First-principles data

SCAN run on RuPSe (P2₁/c, #14) (remark: doubtful: it includes the strain energy of another functional's geometry) finished: formation energy = -0.5 eV/atom
revTPSS run on LiMgZrAu (F4̄3m, #216) finished: formation energy = -0.4 eV/atom
optB88-vdW run on MgScRh₄ (F4̄3m, #216) (remark: doubtful: it includes the strain energy of another functional's geometry) finished: formation energy = -0.5 eV/atom
DFT (LDA) run on Al₂CTe (I4̄2d, #122) finished: formation energy = -0.2 eV/atom
WC run on La2Cr2O3S2 (I4/mmm) (remark: not the ground state; doubtful: it includes the strain energy of another functional's geometry) finished: formation energy = -2.3 eV/atom
DFT-PBEsol run on Ba₃SeO₆ (R3̄, #148) finished: formation energy = -2.1 eV/atom
DFT-r2SCAN run on Ga2B4As3Bi3 (P3m1) finished: formation energy = 0.3 eV/atom
DFT-PBEsol run on Ba₂ZnCuAl₆ (R3̄m, #166) finished: formation energy = -0.1 eV/atom
DFT-r2SCAN run on TlAlPAs (R3m, #160) finished: formation energy = -0.2 eV/atom
DFT-r2SCAN run on NbIrCo₄ (F4̄3m, #216) finished: formation energy = -0.2 eV/atom
DFT-r2SCAN run on GaAlPN (Pmm2, #25) finished: formation energy = -0.6 eV/atom
LAK run on YCuOTe (P4/nmm, #129) (remark: doubtful: it includes the strain energy of another functional's geometry) finished: formation energy = -2.0 eV/atom
DFT-PBEsol run on SrCd₂As₂ (R3̄m, #166) finished: formation energy = -0.4 eV/atom
SevenNet-0 (machine-learned potential) run on Hf3C2F (P-3m1) finished: formation energy = -1.4 eV/atom
SevenNet-0 (machine-learned potential) run on Ag₃AlGa₂Se₆ (C2, #5) finished: formation energy = -0.5 eV/atom
optPBE-vdW run on NiCuAl (Imm2, #44) finished: formation energy = -0.3 eV/atom